a-HfO₂ with OH coverage of 6.7 nm⁻², surface Hf atom (bonded to 6 O, and to Cl of the adsorbate; 1.4 Å below the adsorbate-free surface's top heavy atom) beside reacted MoOCl4 (split into Cl3MoO (on O) and Cl (on Hf)), coverage 0.84 × 10¹⁴ cm⁻²
functional: r2SCAN+rVV10
remark: one small patch, and a learned potential made the glass; other products may be lower
shortest Hf–O bond length: 2.01 Å
largest bonded Hf–O distance: 2.29 Å
d(Hf–Cl_ads): 2.55 Å